Computed values

Ag17PdZn2Al4 (space group I4mm) by MS2 -> electronic DOS in a window of about ±0.4 eV centered on the Fermi energy 0.310 states/eV per atom
orthorhombic manganese aluminum arsenide Mn8Al7As (space group Cmmm), intermediate pair by r²SCAN -> electronic DOS in a window of about ±0.4 eV centered on the Fermi energy 0.578 states/eV per atom, spin polarization around the Fermi energy -44.30 %, net spin magnetisation per cell 51.27 μ_B, largest local magnetic moment (spin contribution) 3.349 μ_B
V2Ir9Ni (space group P4/mmm) by r²SCAN -> electronic DOS in a window of about ±0.4 eV centered on the Fermi energy 0.828 states/eV per atom
cubic barium iron antimonide BaFe4Sb12 (space group Im-3), osmium incorporated on the iron sublattice, 1 of 8 replaced by GGA-PBEsol -> electronic DOS in a window of about ±0.4 eV centered on the Fermi energy 0.716 states/eV per atom, spin polarization around the Fermi energy -41.80 %, net spin magnetisation per cell 3.484 μ_B, largest local magnetic moment (spin contribution) 0.616 μ_B
orthorhombic Sc4CSeS2 (space group Cmmm) by HISS -> electronic DOS in a window of about ±0.4 eV centered on the Fermi energy 0.234 states/eV per atom, arithmetic mean of the Voigt and Reuss shear moduli 85.13 GPa, isotropic Young's modulus in the Voigt–Reuss–Hill (VRH) scheme 205.0 GPa, energy of mixing ΔE_mix (reference states: Sc4CSe3 and Sc4CS3, both in space group Cmmm) -33.64 meV per atom, Poisson's ratio (Hill) 0.204, isotropic aggregate VP 7.455 km s⁻¹
L12 Ni3Ge by GAM -> electronic DOS in a window of about ±0.4 eV centered on the Fermi energy 0.829 states/eV per atom
χ-WCo3, zinc incorporated on the tungsten sublattice, x_Zn = 16.7% by GGA-PBEsol -> electronic DOS in a window of about ±0.4 eV centered on the Fermi energy 1.085 states/eV per atom, net spin magnetisation per cell 0.000 μ_B, largest local magnetic moment (spin contribution) 0.000 μ_B
trigonal barium yttrium copper germanide BaYCu2Ge2 (space group P-3m1), neutral vacancy on the germanium sublattice, 24 atoms/cell by GGA-PBEsol -> electronic DOS in a window of about ±0.4 eV centered on the Fermi energy 0.428 states/eV per atom
tetragonal yttrium silicide YSi3 (space group I4/mmm), molybdenum incorporated on the yttrium sublattice (site 2 of 2), x_Mo = 25% by GGA-PBEsol -> electronic DOS in a window of about ±0.4 eV centered on the Fermi energy 0.434 states/eV per atom
trigonal V3Ag2SbS6 (space group P31m) by GGA-PBEsol -> electronic DOS in a window of about ±0.4 eV centered on the Fermi energy 0.499 states/eV per atom
orthorhombic vanadium niobium molybdenum sulfide V2NbMoS8 (space group Imm2) by HSE06+D3(BJ) (remark: doubtful: the cells may be in different spin or electronic states, so their differences needn't come from the stated change) -> electronic DOS in a window of about ±0.4 eV centered on the Fermi energy 0.202 states/eV per atom, spin polarization around the Fermi energy 11.88 %
orthorhombic zirconium molybdenum vanadium sulfide ZrMo2VS8 (space group Pmm2) by r2SCAN+D3(BJ) -> electronic DOS in a window of about ±0.4 eV centered on the Fermi energy 0.495 states/eV per atom
β1-Cu3Al, silicon incorporated on the aluminum sublattice, 1 of 8 replaced by HSE12 -> electronic DOS in a window of about ±0.4 eV centered on the Fermi energy 0.216 states/eV per atom
tetragonal chromium nitride CrN (space group I4/mmm), nickel incorporated on the chromium sublattice, 1 of 16 replaced by r²SCAN -> electronic DOS in a window of about ±0.4 eV centered on the Fermi energy 0.362 states/eV per atom, spin polarization around the Fermi energy -1.35 %, net spin magnetisation per cell 1.375 μ_B, largest local magnetic moment (spin contribution) 2.450 μ_B
rhombohedral Sr4Pt2Pd intermetallic (space group R-3m) by GGA-PBEsol -> electronic DOS in a window of about ±0.4 eV centered on the Fermi energy 0.315 states/eV per atom, arithmetic mean of the Voigt and Reuss shear moduli 20.62 GPa, isotropic Young's modulus in the Voigt–Reuss–Hill (VRH) scheme 53.89 GPa, elastic stiffness constant C11 72.95 GPa, elastic stiffness constant C12 33.49 GPa, elastic stiffness constant C13 34.49 GPa
Au (space group Fm-3m), As substituting for Au, 1 in 27 by MGGAC -> electronic DOS in a window of about ±0.4 eV centered on the Fermi energy 0.245 states/eV per atom
Fr2CuF6 (space group Fm-3m), neutral O interstitial, 36-atom cell by GGA-PBEsol (remark: doubtful: the cells may differ in a second way, such as a distortion that only some of them made, so their differences needn't come from the stated change) -> electronic DOS in a window of about ±0.4 eV centered on the Fermi energy 0.320 states/eV per atom
orthorhombic lanthanum silver nitride La3AgN (space group Cmcm), neutral nitrogen self-interstitial, 30 atoms/cell by GGA-PBEsol -> electronic DOS in a window of about ±0.4 eV centered on the Fermi energy 0.891 states/eV per atom
ZrTiAs2Te2 (space group Imm2), neutral Ti vacancy, 30-atom cell by GGA-PBEsol -> electronic DOS in a window of about ±0.4 eV centered on the Fermi energy 0.381 states/eV per atom
monoclinic ordered Hf0.5Ti1.5NbC3 (space group C2/m), neutral titanium on the niobium site, 36 atoms/cell by HSE12s -> electronic DOS in a window of about ±0.4 eV centered on the Fermi energy 0.192 states/eV per atom
Ta9As2Te16 (space group P1), middle pair by r2SCAN+rVV10+SOC -> electronic DOS in a window of about ±0.4 eV centered on the Fermi energy 0.362 states/eV per atom
Nb3CoBi (space group P21/m) by HSE -> electronic DOS in a window of about ±0.4 eV centered on the Fermi energy 0.469 states/eV per atom
tetragonal tungsten silicide W2Si (space group I4/mcm) by rSCAN -> electronic DOS in a window of about ±0.4 eV centered on the Fermi energy 0.550 states/eV per atom
Ba8Sb5Te (space group I-4), neutral Te-on-Sb antisite (site 1 of 2), 28-atom cell by OFR2 (remark: doubtful: the average over energy may be far from the value at the Fermi level itself, and can even change the other way) -> electronic DOS in a window of about ±0.4 eV centered on the Fermi energy 0.640 states/eV per atom
tetragonal ScZr2Fe intermetallic (space group P4mm), tantalum incorporated on the zirconium sublattice (13-fold site), 1 of 16 replaced by r2SCAN+SOC -> electronic DOS in a window of about ±0.4 eV centered on the Fermi energy 0.827 states/eV per atom
Nb6FeRh (space group Pm-3), Pt substituting for Rh, 1 in 4 by mBEEF (remark: doubtful: the average over energy may be far from the value at the Fermi level itself, and can even change the other way) -> electronic DOS in a window of about ±0.4 eV centered on the Fermi energy 0.788 states/eV per atom
hexagonal zirconium gallium carbide Zr3GaC2 (space group P6_3/mmc) by r²SCAN -> electronic DOS in a window of about ±0.4 eV centered on the Fermi energy 0.253 states/eV per atom
orthorhombic MnCo3Pt7Ni5 intermetallic (space group Imm2), aluminum incorporated on the platinum sublattice (site 4 of 7), x_Al = 7.14% by GGA-PBEsol -> electronic DOS in a window of about ±0.4 eV centered on the Fermi energy 1.299 states/eV per atom, spin polarization around the Fermi energy -33.39 %, net spin magnetisation per cell 27.06 μ_B, largest local magnetic moment (spin contribution) 3.117 μ_B
monoclinic YIr3 intermetallic (space group C2/m), neutral vacancy on the iridium sublattice (site 1 of 3), 36 atoms/cell by r²SCAN -> electronic DOS in a window of about ±0.4 eV centered on the Fermi energy 0.795 states/eV per atom
orthorhombic Y3Ir2Pd intermetallic (space group Cmmm), cobalt incorporated on the iridium sublattice, x_Co = 25% by HSE -> electronic DOS in a window of about ±0.4 eV centered on the Fermi energy 0.390 states/eV per atom, spin polarization around the Fermi energy 7.33 %, net spin magnetisation per cell 1.689 μ_B, largest local magnetic moment (spin contribution) 1.854 μ_B
monoclinic RuCl2Br (space group Cc) by vdW-DF-cx -> electronic DOS in a window of about ±0.4 eV centered on the Fermi energy 0.684 states/eV per atom
Zr3S3Se2Te (space group P3m1), Sb substituting for Zr (next to 6 S), 1 in 12 by rVV10 -> electronic DOS in a window of about ±0.4 eV centered on the Fermi energy 0.176 states/eV per atom